Computed values

Within RPBE on rescaled r²SCAN geometries, a free-standing 1.3 nm thick (0001) film of TaN (P-6m2) (9 atomic layers, both faces Ta-terminated) (remark: functionals differ widely on its moments) is found to have a maximum atomic magnetic moment of 0.00 μB.
phenol adsorbed on α-cristobalite SiO2(101) with 2.4 OSiMe3 and 2.4 OH per nm² (adsorbed as the whole molecule, 0.61 per square nanometre) was studied in HSE06-D3//r²SCAN+rVV10 (remark: not checked against measurements; distant slab atoms move, so it may depend on the cell's size; one of several forms of this termination), where its E_ads (negative for stable adsorption) equals -0.93 eV.
An H atom (of a hydroxyl; nearest O at 0.977 and 1.98 Å; its O has Zn at 2.00 Å (which has 4 O), In at 2.16 Å (5 O), In at 2.60 Å (6 O)) at interstitial H (charge +1; as a hydroxyl; nearest metals Zn at 2.3 Å, In at 2.5 Å, Zn at 2.8 Å, In at 2.9 Å and Zn at 3.1 Å) in a-InGaZnO4 (cooling rate 270 K/ps) was studied in LAK on r²SCAN geometries (remark: such values missed their lab check, which had only other elements; a learned potential made the glass), where its ²H QCC (C_Q) equals 0.262 MHz and its quadrupolar asymmetry parameter ηQ equals 0.06.
Within PBEsol with spin-orbit coupling, an α-In2Se3-type monolayer of In2S3 in its polar form (the polar form is taken with its fourfold metal below and sixfold above, doped by two symmetric gates, carriers at 300 K, atoms held fixed, steps are vacuum above minus below, each extrapolated to the plane midway between the outermost atoms) (remark: not checked against measurements) is found to have a potential step at a hole density of 10×10¹³ cm⁻² of -1153.5 mV, a potential step at a hole density of 3×10¹³ cm⁻² of -1394.1 mV, a potential step at a hole density of 1×10¹³ cm⁻² of -1463.5 mV, an electrostatic potential step without doping of -1498.2 mV, a potential step at an electron density of 1×10¹³ cm⁻² of -1462.2 mV and a potential step at an electron density of 3×10¹³ cm⁻² of -1388.3 mV.
Within DFT-LDA, Al:ZrO2 in the antipolar Pbca phase, 6.25 cation% Al, with compensating V_O on 1.56% of O sites (in-plane cell vectors of the polar phase's (111) plane scaled by -2% biaxial strain, own orientation of lowest energy, one special quasi-random Zr30Al2O63 cell) (remark: not checked against measurements) is found to have a smallest pseudocubic lattice constant of 4.962 Å, an intermediate axis length of the pseudocubic unit cell of 5.002 Å and a pseudocubic long-axis length of 5.139 Å.
The etch step F2(g) → F (on a further Si and a further Si) + F (on a further Si), with the surface's Si-Si and Si-Si parted (the first reaction of F2 near the Si-O back bond of (*O)2(*SiH)SiH; O inserted in two of its back bonds) on (2×1)-reconstructed Si(100) surface with each dimer atom capped by a single H (supercell cross-section 1.18 nm²) was studied in r²SCAN+rVV10 (remark: its k-points omit Γ, so the gap may be too wide), where its slab valence band maximum (VBM) including surface states, relative to vacuum, before reaction equals -5.26 eV and its LUMO level of the slab before the etch step (E_vac = 0) equals -3.48 eV.
Within r²SCAN+rVV10, a free-standing α-Al2O3(11-20) slab (corundum, R-3c) with 6 cation layers (hkl in the 4.8 × 4.8 × 13.0 Å cell setting, 1 NH3/36 Å² adsorbed on each face) (remark: not checked against measurements) is found to have an average bond length in cation layer 1 from the surface (averaged over both surfaces) of 1.870 Å, an average bond length in cation layer 2 from the surface (averaged over both surfaces) of 1.899 Å and an average bond length in cation layer 3 from the surface (averaged over both surfaces) of 1.899 Å.
Within ωB97M-V//ωB97X-D3(BJ), the gas-phase dissociation TeH(OSiMe3)⁻ → TeH⁻ + OSiMe3 (remark: not checked against measurements) is found to have a fragmentation energy at 0 K of 1.68 eV.